At the r²SCAN+rVV10 level, AlZr6N4 [Cmcm] shows a magnetization M of 0.00 μB per atom. At the r2SCAN meta-GGA level, TaAu4 [I4/m] shows a rigidity modulus of 25 GPa and a Young's modulus of elasticity of 72 GPa. According to r2SCAN meta-GGA, CaNiPd3O8 [R-3m] has an incompressibility of 86 GPa. At the anisotropic Eliashberg theory in r²SCAN level, ZrNb2C3 [P-3m1] (spin-orbit: if heavy) shows an anisotropic Migdal–Eliashberg critical temperature T_c (r²SCAN, SOC-corrected where applicable) of 8.1 K.